Calculations on gaseous AlMe2(NC4H8) (name: dimethyl(pyrrolidino)aluminium) with ωB97X-D3(BJ) yield a zero-point energy of 5.219 eV.

With ωB97X-D3(BJ), we obtain for gaseous SbMe2(NHtBu)⁺ (doublet, cation of: (tert-butylamido)dimethylantimony) a zero-point energy of 5.779 eV.

With ωB97X-D3(BJ), we obtain for gaseous Co(CF3)(CO)3⁻ (doublet, anion of: tricarbonyl(trifluoromethyl)cobalt) a zero-point energy of 0.981 eV.

Calculations on gaseous V(SMe)4⁻ (triplet, anion of: tetrakis(methanethiolato)vanadium) with ωB97X-D3(BJ) yield a zero-point energy of 4.237 eV.

With ωB97X-D3(BJ), we obtain for gaseous YCl2(NEt2) (name: dichloro(diethylamido)yttrium) a zero-point energy of 3.820 eV.

Calculations on gaseous SbH(iPr)2⁺ (doublet, cation of: hydridodiisopropylantimony) with ωB97X-D3(BJ) yield a zero-point energy of 5.306 eV.

Calculations on gaseous Mn(CF3)(CO)5 (name: pentacarbonyl(trifluoromethyl)manganese) with ωB97X-D3(BJ) yield a zero-point energy of 1.567 eV.

Calculations on gaseous InMe2(iPr-amd)⁻ (doublet, rearranged, anion of: (N,N'-diisopropylacetamidinato)dimethylindium) with ωB97X-D3(BJ) (remark: the ion is at best metastable) yield a zero-point energy of 8.543 eV.

Calculations on gaseous W(CO)5(SMe2) (name: pentacarbonyl(dimethyl sulfide)tungsten) with ωB97X-D3(BJ) yield a zero-point energy of 3.273 eV.

With ωB97X-D3(BJ), we obtain for gaseous LaH(tBu)2⁺ (doublet, cation of: bis(tert-butyl)hydridolanthanum) a zero-point energy of 6.642 eV.

Calculations on gaseous PMe2(tBu)⁺ (doublet, cation of: (tert-butyl)dimethylphosphine) with ωB97X-D3(BJ) yield a zero-point energy of 5.406 eV.

Calculations on gaseous Ti(CH2tBu)Cl3 (name: trichloro(neopentyl)titanium) with ωB97X-D3(BJ) yield a zero-point energy of 4.187 eV.